Calculated properties

According to PBEsol ΔSCF on r2SCAN+rVV10 geometries, a surface Hf atom (bonded to 6 O, and to N of the adsorbate; 1.8 Å below the adsorbate-free surface's top heavy atom) beside intact adsorbed SiH3(NEt2) on hydroxylated monoclinic HfO2(-111), with 2.3 terminal OH and 2.3 bridging OH per nm² (coverage 0.76 per nm²) (remark: its lab check passed, but had no case like this; less sure for a transition metal in a compound) has a core-level Hf 4f7/2 binding-energy shift (relative to the substrate's own line) of 0.09 eV.